Q: What does SevenNet-0 (machine-learned potential) give for Mg4Sn2SiGeN8 (space group P1)?
A: The v$_t$ (polycrystal) is 3.964 km s⁻¹ and the Debye temperature derived from elastic moduli is 561.3 K.

Task: estimate the PET-MAD-S 1.6 (machine-learned potential) result for Li$_2$AsPSe$_4$ (space group P1, triclinic).
Answer: v$_t$ (polycrystal) 1.910 km s⁻¹ and Debye temperature derived from elastic moduli 223.1 K

Task: estimate the MACE-MPA-0 (machine-learned potential) result for Sr$_3$TaNb$_2$O$_9$ (space group P$\bar{3}$m1, trigonal).
Answer: v$_t$ (polycrystal) 3.449 km s⁻¹ and Debye temperature derived from elastic moduli 482.0 K

Q: What does PET-OMat-S (machine-learned potential) give for Na$_3$Li$_3$ZnGa$_2$ (space group Cm, monoclinic) (remark: doubtful)?
A: The v$_t$ (polycrystal) is 1.593 km s⁻¹ and the Debye temperature derived from elastic moduli is 189.3 K.

Q: What does MACE-MPA-0 (machine-learned potential) give for ordered GaSb$_{0.75}$As$_{0.25}$ (space group P$\bar{4}$3m, cubic)?
A: The v$_t$ (polycrystal) is 2.233 km s⁻¹ and the Debye temperature derived from elastic moduli is 243.0 K.

Task: estimate the SevenNet-0 (machine-learned potential) result for Li$_8$Se$_3$SO$_{16}$ (space group P1, triclinic).
Answer: v$_t$ (polycrystal) 2.443 km s⁻¹ and Debye temperature derived from elastic moduli 342.8 K

Task: estimate the PET-OMAD-S (machine-learned potential) result for AlGa3Sb4 (space group P-43m).
Answer: v$_t$ (polycrystal) 2.271 km s⁻¹ and Debye temperature derived from elastic moduli 245.7 K

Q: What does SevenNet-l3i5 (machine-learned potential) give for Mg$_2$CdSnZn$_4$O$_8$ (space group P1, triclinic)?
A: The v$_t$ (polycrystal) is 1.993 km s⁻¹ and the Debye temperature derived from elastic moduli is 281.4 K.

Task: estimate the LDA result for LaBi$_2$Pb (space group P4/mmm, tetragonal).
Answer: v$_t$ (polycrystal) 1.209 km s⁻¹ and Debye temperature derived from elastic moduli 131.6 K

Task: estimate the MACE-MPA-0 (machine-learned potential) result for ordered InGaMg$_{0.5}$Cd$_{0.5}$O$_4$ (space group Cm, monoclinic).
Answer: v$_t$ (polycrystal) 2.801 km s⁻¹ and Debye temperature derived from elastic moduli 401.6 K

Q: What does SevenNet-l3i5 (machine-learned potential) give for LuInTa$_2$O$_8$ (space group P2, monoclinic)?
A: The v$_t$ (polycrystal) is 2.680 km s⁻¹ and the Debye temperature derived from elastic moduli is 384.1 K.

Q: What does PBEsol give for GaAl$_2$P$_2$As (space group Cm, monoclinic)?
A: The v$_t$ (polycrystal) is 3.646 km s⁻¹ and the Debye temperature derived from elastic moduli is 436.7 K.

Q: What does MACE-MPA-0 (machine-learned potential) give for LuSc$_3$S$_4$ (space group Pm$\bar{3}$m, cubic)?
A: The v$_t$ (polycrystal) is 3.362 km s⁻¹ and the Debye temperature derived from elastic moduli is 423.1 K.

Q: What does MACE-MPA-0+D3(BJ) (machine-learned potential) give for Ga2ScInO6 (space group R3)?
A: The v$_t$ (polycrystal) is 3.561 km s⁻¹ and the Debye temperature derived from elastic moduli is 532.8 K.

Task: estimate the PET-OMat-S (machine-learned potential) result for NiAuAg6In4 (space group Cm).
Answer: v$_t$ (polycrystal) 1.335 km s⁻¹ and Debye temperature derived from elastic moduli 169.2 K

Q: What does LDA give for ordered CdAs$_{0.5}$P$_{1.5}$ (space group C2, monoclinic)?
A: The v$_t$ (polycrystal) is 2.380 km s⁻¹ and the Debye temperature derived from elastic moduli is 282.1 K.

Q: What does PET-MAD-S 1.6 (machine-learned potential) give for ordered Zn$_{0.6}$Cd$_{0.4}$S$_{0.8}$Se$_{0.2}$ (space group Cm, monoclinic)?
A: The v$_t$ (polycrystal) is 2.305 km s⁻¹ and the Debye temperature derived from elastic moduli is 273.3 K.

Q: What does PET-OMat-S (machine-learned potential) give for Pd$_3$Pt$_5$ (space group I4/mmm, tetragonal)?
A: The v$_t$ (polycrystal) is 1.592 km s⁻¹ and the Debye temperature derived from elastic moduli is 215.6 K.

Task: estimate the PET-OMat-S (machine-learned potential) result for ordered LiGaSi$_{0.75}$Ge$_{0.25}$ (space group P$\bar{4}$3m, cubic).
Answer: v$_t$ (polycrystal) 3.459 km s⁻¹ and Debye temperature derived from elastic moduli 441.5 K

Q: What does MACE-MPA-0 (machine-learned potential) give for Ga$_3$AsP$_2$O$_{12}$ (space group C2, monoclinic)?
A: The v$_t$ (polycrystal) is 2.738 km s⁻¹ and the Debye temperature derived from elastic moduli is 370.3 K.

Q: What does MACE-MPA-0 (machine-learned potential) give for ordered ScIn$_{0.5}$Ga$_{0.5}$O$_3$ (space group R3, rhombohedral)?
A: The v$_t$ (polycrystal) is 3.684 km s⁻¹ and the Debye temperature derived from elastic moduli is 539.1 K.

Task: estimate the PBEsol result for ordered SnMo$_{0.5}$W$_{0.5}$O$_5$ (space group Pm, monoclinic).
Answer: v$_t$ (polycrystal) 1.516 km s⁻¹ and Debye temperature derived from elastic moduli 198.9 K

Task: estimate the r2SCAN result for ordered Sn$_{0.375}$Si$_{0.125}$Ge$_{0.5}$ (space group P$\bar{4}$3m, cubic).
Answer: v$_t$ (polycrystal) 2.781 km s⁻¹ and Debye temperature derived from elastic moduli 306.7 K

Task: estimate the PBEsol result for Cd2ZnHgSSe3 (space group Pm).
Answer: v$_t$ (polycrystal) 1.687 km s⁻¹ and Debye temperature derived from elastic moduli 191.0 K

Q: What does MACE-MPA-0 (machine-learned potential) give for HfGeSn2O8 (space group Immm)?
A: The v$_t$ (polycrystal) is 3.522 km s⁻¹ and the Debye temperature derived from elastic moduli is 511.6 K.

Q: What does Stillinger-Weber (force field) give for Cd$_3$Hg$_3$S$_3$Te$_2$Se (space group P31m, trigonal)?
A: The v$_t$ (polycrystal) is 1.843 km s⁻¹ and the Debye temperature derived from elastic moduli is 201.8 K.

Q: What does LDA give for Hf2CN (space group P4/mmm)?
A: The v$_t$ (polycrystal) is 3.918 km s⁻¹ and the Debye temperature derived from elastic moduli is 570.0 K.

Task: estimate the PBE result for ordered AlAs$_{0.5}$Sb$_{0.5}$ (space group R3m, rhombohedral).
Answer: v$_t$ (polycrystal) 2.923 km s⁻¹ and Debye temperature derived from elastic moduli 323.2 K

Q: What does MACE-MPA-0 (machine-learned potential) give for HfSnSi$_2$O$_8$ (space group P1, triclinic)?
A: The v$_t$ (polycrystal) is 2.464 km s⁻¹ and the Debye temperature derived from elastic moduli is 303.1 K.

Q: What does SevenNet-0 (machine-learned potential) give for InAl2GaO6 (space group Cm)?
A: The v$_t$ (polycrystal) is 3.556 km s⁻¹ and the Debye temperature derived from elastic moduli is 527.9 K.

Task: estimate the PET-OMat-S+D3(BJ) (machine-learned potential) result for CuAg$_2$TeS$_3$Cl (space group Cm, monoclinic).
Answer: v$_t$ (polycrystal) 1.410 km s⁻¹ and Debye temperature derived from elastic moduli 168.5 K

Task: estimate the SevenNet-0 (machine-learned potential) result for MgZn2Cd3O6 (space group Cm).
Answer: v$_t$ (polycrystal) 2.244 km s⁻¹ and Debye temperature derived from elastic moduli 309.0 K